First-principles data

hexagonal Al2O3 (space group P63/mmc, #194), at 8 GPa
functional: HSE06 hybrid DFT
calculated direct band gap: 6.505 eV
experimental value: Al2O3 (sapphire, R-3c) at ambient pressure: band gap = 9.0 eV

rhombohedral ordered In0.5Al0.5N (space group R-3m, #166)
functional: r²SCAN0
calculated direct band gap: 4.690 eV
experimental value: In0.5Al0.5N (alloy, wurtzite, P63mc): optical gap = 2.56 eV (film, sputtered on sapphire, degenerate n-type 10^20-10^21 cm-3, Burstein-Moss shifted)

monoclinic CdPb3SSe3 (space group Cm, #8)
functional: HSE06 hybrid DFT
calculated direct band gap: 1.389 eV

In5P2As2Sb (space group Cm), -0.8% uniaxial strain along [100]
functional: HISS+SOC
calculated direct band gap: 0.840 eV
energy difference ΔE with respect to the unstrained lattice: 0.587 meV atom⁻¹
uniaxial stress (tension positive): -0.844 GPa

half-Heusler BiCoHf
functional: MS2
calculated direct band gap: 1.688 eV

trigonal Na3ClBr2 (space group P-3m1, #164)
functional: DD-r²SCANH
calculated direct band gap: 7.411 eV

Zr3S2Se4 (space group R3)
functional: MN12-L
calculated direct band gap: 1.558 eV

monoclinic Pb3MgS4 (space group C2/m, #12)
functional: GAM
calculated direct band gap: 1.762 eV

orthorhombic ordered Sc0.75In0.25N (space group Cmmm, #65)
functional: HSE03
calculated direct band gap: 1.641 eV

tetragonal SeO2 (space group P42/mbc, #135), -1% biaxial strain in the (001) plane
functional: HISS
calculated direct band gap: 6.094 eV

orthorhombic PdCs2Se2 (space group Immm, #71)
functional: DFT (PBEsol)
calculated direct band gap: 1.277 eV

cubic SnRhNb (space group F-43m, #216)
functional: HSE06 hybrid DFT
calculated direct band gap: 1.569 eV

tetragonal Cu2MgGeTe4 (space group I-42m, #121), on the lattice of MgCu2SiTe4
functional: HSE06 hybrid DFT
calculated direct band gap: 0.979 eV

GeSi3 (space group I-42d), -1.5% uniaxial strain along [100]
functional: r2SCAN meta-GGA
calculated direct band gap: 0.787 eV

tetragonal Al2In2P3As (space group P-4m2, #115), -1.5% uniaxial strain along [110]
functional: r2SCAN meta-GGA
calculated direct band gap: 1.511 eV

scheelite NbLuO4, -0.5% biaxial strain in the (001) plane
functional: DFT (PBEsol)
calculated direct band gap: 3.816 eV